Relaxed structures from a DFT study of the reaction CH3OH* → CH2OH* + H* on Ru(10-15) precovered with 8.9 CO per nm²

They can include metastable forms and reference structures, such as a clean host or a free molecule. Learned potentials proposed many of the starting structures, and made any amorphous part.

A slab (C12O12Ru80), relaxed in rev-vdW-DF2 with the first 40 atoms held:
104
Lattice="12.5651 0 0 -1.1695 10.7792 0 0 0 25" pbc="T T F"
Ru 6.883 0.747 6
Ru 6.591 3.442 6
Ru 6.299 6.136 6
Ru 6.006 8.831 6
Ru 0.308 0.034 6.134
Ru 0.016 2.728 6.134
Ru -0.276 5.423 6.134
Ru -0.569 8.118 6.134
Ru 4.544 1.856 6.803
Ru 4.252 4.551 6.803
Ru 3.96 7.246 6.803
Ru 3.667 9.941 6.803
Ru 10.535 1.143 6.937
Ru 10.242 3.838 6.937
Ru 9.95 6.533 6.937
Ru 9.657 9.227 6.937
Ru 2.498 0.271 7.607
Ru 2.205 2.966 7.607
Ru 1.913 5.661 7.607
Ru 1.621 8.355 7.607
Ru 8.196 2.252 7.741
Ru 7.903 4.947 7.741
Ru 7.611 7.642 7.741
Ru 7.318 10.337 7.741
Ru 0.159 1.381 8.411
Ru -0.134 4.075 8.411
Ru -0.426 6.77 8.411
Ru -0.718 9.465 8.411
Ru 6.149 0.667 8.544
Ru 5.857 3.362 8.544
Ru 5.564 6.057 8.544
Ru 5.272 8.752 8.544
Ru 10.385 2.49 9.214
Ru 10.092 5.185 9.214
Ru 9.8 7.88 9.214
Ru 9.508 10.574 9.214
Ru 3.81 1.777 9.348
Ru 3.518 4.471 9.348
Ru 3.225 7.166 9.348
Ru 2.933 9.861 9.348
Ru 8.323 0.904 9.995
Ru 8.044 3.605 9.988
Ru 7.757 6.294 10.004
Ru 7.466 8.982 9.99
Ru 1.762 0.194 10.134
Ru 1.457 2.888 10.141
Ru 1.179 5.58 10.121
Ru 0.885 8.266 10.107
Ru 5.995 2.01 10.782
Ru 5.699 4.719 10.761
Ru 5.413 7.392 10.767
Ru 5.118 10.101 10.788
Ru 11.992 1.296 10.884
Ru 11.694 3.997 10.94
Ru 11.371 6.693 10.914
Ru 11.104 9.391 10.949
Ru 3.922 0.423 11.642
Ru 3.605 3.11 11.579
Ru 3.336 5.814 11.633
Ru 3.052 8.507 11.576
Ru 9.635 2.41 11.669
Ru 9.332 5.101 11.722
Ru 9.043 7.787 11.735
Ru 8.761 10.494 11.669
Ru 1.31 4.236 12.325
Ru 1.615 1.557 12.388
Ru 0.981 6.9 12.448
Ru 0.738 9.601 12.411
Ru 7.619 0.828 12.511
Ru 7.285 3.542 12.532
Ru 7.019 6.211 12.457
Ru 6.727 8.884 12.535
Ru 11.542 5.317 13.11
Ru 11.21 8.027 13.115
Ru 11.781 2.669 13.238
Ru 5.244 1.894 13.317
Ru 4.944 4.656 13.313
Ru 4.699 7.292 13.328
Ru 4.405 10.04 13.341
Ru 10.89 10.729 13.255
C 10.19 1.097 13.374
O 9.195 1.003 14.142
C 0.557 1.513 14.325
C 1.376 6.605 14.289
C 7.334 8.845 14.343
C 1.22 9.725 14.255
C 7.822 3.683 14.358
C 4.531 3.215 14.726
C 5.995 0.673 14.801
C 11.368 3.782 14.768
C 5.339 5.997 14.818
C 4.32 8.636 14.841
C 10.695 9.593 14.786
O 1.126 1.569 15.365
O 1.604 6.437 15.41
O 7.653 8.819 15.449
O 1.444 9.789 15.384
O 8.123 3.762 15.466
O 4.043 3.155 15.79
O 10.61 9.103 15.841
O 6.411 0.742 15.895
O 11.179 4.168 15.853
O 5.723 6.02 15.926
O 4.083 8.605 15.987
